## ZrGe2SiO8 in P3
DFT-PBE results
volume: 19.7 Å³/atom